harmonic transition-state theory on r2SCAN+rVV10//rev-vdW-DF2 predicts that the reaction CCCO* → C2* + CO* on Ru(10-15) (remark: the same calculation in rev-vdW-DF2 missed its lab check on barriers) has a log10 of the rate constant of the forward reaction in s⁻¹ at 200 °C of 11.1, a log10 of the rate constant of the forward reaction in s⁻¹ at 300 °C of 11.5, a log10 of the rate constant of the forward reaction in s⁻¹ at 400 °C of 11.7 and a lg(k_rev/s⁻¹) at 300 °C, site-normalised, unit coverages of 0.7.

harmonic transition-state theory on RPBE//rev-vdW-DF2 predicts that the RhCl(CO)2 + Si → Rh(CO)2 + SiCl reaction with all species adsorbed on Rh(211) (remark: the barrier may be too low, as DFT didn't follow the whole path; a much lower path may exist) has a log10 of the forward rate coefficient in s⁻¹ per surface site at 200 °C, for unit coverages of the reactants of -2.7, a log10 of the forward rate coefficient in s⁻¹ per surface site at 300 °C, for unit coverages of the reactants of -0.1, a log10 of the forward rate coefficient in s⁻¹ per surface site at 400 °C, for unit coverages of the reactants of 1.8 and a lg(k_rev/s⁻¹) at 300 °C, site-normalised, unit coverages of -3.6.

harmonic transition-state theory on optB88-vdW//rev-vdW-DF2 predicts that *CH3CC → *CH2CC + *H over Mo(111) (remark: the same calculation in rev-vdW-DF2 missed its lab check on barriers) has a log10 of the rate constant of the forward reaction in s⁻¹ at 200 °C of 8.9, a log10 of the rate constant of the forward reaction in s⁻¹ at 300 °C of 9.6, a log10 of the rate constant of the forward reaction in s⁻¹ at 400 °C of 10.0 and a lg(k_rev/s⁻¹) at 300 °C, site-normalised, unit coverages of 5.3.

harmonic transition-state theory on rev-vdW-DF2 predicts that the reaction CNH* → CN* + H* on Si-terminated ZrSi2(021) (axes c < a < b) (remark: this method missed its lab check on barriers) has a log10 of the rate constant of the forward reaction in s⁻¹ at 200 °C of 7.5, a log10 of the rate constant of the forward reaction in s⁻¹ at 300 °C of 8.7, a log10 of the rate constant of the forward reaction in s⁻¹ at 400 °C of 9.5 and a lg(k_rev/s⁻¹) at 300 °C, site-normalised, unit coverages of 2.8.

harmonic transition-state theory on rev-vdW-DF2 gives H2* → 2 H* on EtCp-precovered Ir(111) (2.5 EtCp/nm²) (1.61 nm² cell) (remark: this method missed its lab check on clean surfaces' barriers; it may split as it lands; the saddle is mainly another motion than the bond's breaking) a log10 of the rate constant of the forward reaction in s⁻¹ at 200 °C of 7.5, a log10 of the rate constant of the forward reaction in s⁻¹ at 300 °C of 8.3 and a log10 of the rate constant of the forward reaction in s⁻¹ at 400 °C of 8.8.

harmonic transition-state theory on rev-vdW-DF2 predicts that the reaction Ni(tmeda)* → Ni(CH3N(CH2)CH2CH2N(CH3)CH3)* + H* on Al/Ni-terminated NiAl(110) (tmeda: tetramethylethylenediamine) (remark: this method missed its lab check on barriers; the barrier may be too low, as DFT didn't follow the whole path) has a log10 of the rate constant of the forward reaction in s⁻¹ at 200 °C of 4.7, a log10 of the rate constant of the forward reaction in s⁻¹ at 300 °C of 6.2, a log10 of the rate constant of the forward reaction in s⁻¹ at 400 °C of 7.2 and a lg(k_rev/s⁻¹) at 300 °C, site-normalised, unit coverages of 9.4.

harmonic transition-state theory on RPBE//rev-vdW-DF2 gives *SiF3I → *SiF3 + *I on t-MoSi2(112) (tetragonal phase, Si-terminated) (remark: the reactant is unbound in this method, so this means little) a log10 of the rate constant of the forward reaction in s⁻¹ at 200 °C of 7.5, a log10 of the rate constant of the forward reaction in s⁻¹ at 300 °C of 8.3 and a log10 of the rate constant of the forward reaction in s⁻¹ at 400 °C of 8.9.

harmonic transition-state theory on rev-vdW-DF2 predicts that CH2CH(a) → C2H2(a) + H(a) on the Si-terminated (110) face of Mo3Si (remark: this method missed its lab check on barriers) has a log10 of the rate constant of the forward reaction in s⁻¹ at 200 °C of 6.9, a log10 of the rate constant of the forward reaction in s⁻¹ at 300 °C of 8.0, a log10 of the rate constant of the forward reaction in s⁻¹ at 400 °C of 8.7 and a lg(k_rev/s⁻¹) at 300 °C, site-normalised, unit coverages of 10.1.

harmonic transition-state theory on rev-vdW-DF2 predicts that the reaction CHCHCHCHCH* → CHCHCH* + C2H2* on Cu(111) (remark: this method missed its lab check on barriers) has a log10 of the rate constant of the forward reaction in s⁻¹ at 200 °C of -0.9, a log10 of the rate constant of the forward reaction in s⁻¹ at 300 °C of 1.5, a log10 of the rate constant of the forward reaction in s⁻¹ at 400 °C of 3.3 and a lg(k_rev/s⁻¹) at 300 °C, site-normalised, unit coverages of 7.8.

harmonic transition-state theory on optB88-vdW//rev-vdW-DF2 gives cleavage of hydrogen from surface-bound CH2CC, with CHCC and H both staying adsorbed, on θ-CuAl2(001) terminated by aluminum (remark: the same calculation in rev-vdW-DF2 missed its lab check on barriers; the surface itself rearranges) a log10 of the rate constant of the forward reaction in s⁻¹ at 200 °C of -1.9, a log10 of the rate constant of the forward reaction in s⁻¹ at 300 °C of 0.8, a log10 of the rate constant of the forward reaction in s⁻¹ at 400 °C of 2.8 and a lg(k_rev/s⁻¹) at 300 °C, site-normalised, unit coverages of 4.2.

harmonic transition-state theory on optB88-vdW//rev-vdW-DF2 gives the formation of CH2NCH2* and H* from CH3NCH2* on the Mo/N-terminated β-Mo2N(001) slab (remark: the same calculation in rev-vdW-DF2 missed its lab check on barriers) a log10 of the rate constant of the forward reaction in s⁻¹ at 200 °C of 6.6, a log10 of the rate constant of the forward reaction in s⁻¹ at 300 °C of 7.6, a log10 of the rate constant of the forward reaction in s⁻¹ at 400 °C of 8.4 and a log10 of the probability of reaction per surface impingement from the gas at 300 °C of 0.0.